Computed values

## Hg4Se3S in Amm2, #38
r2SCAN+D3(BJ)-ATM results
volume: 29.7 Å³/atom

## Li2MgHgF6 in R3, #146, +3% uniaxial deformation along [0001]
MACE-MPA-0 (machine-learned potential) results
volume: 12.2 Å³/atom

## Hf2AgCu in P4mm, #99
HSE06 hybrid DFT results
volume: 18.4 Å³/atom

## BeZn3O4 in P-4m2, #115
r2SCAN meta-GGA results
volume: 10.4 Å³/atom